{"compound": "InGaZnO4 (amorphous)", "system": "O atom (bonded to 1 In and 2 Zn at 1.88 to 2.07 Å), quenched structure 5, no defects", "method": "r2SCAN", "remark": "such values missed their lab check; a learned potential made the glass", "¹⁷O quadrupole coupling C_Q (eQV_zz/h) [MHz]": 2.75, "η (EFG)": 0.40}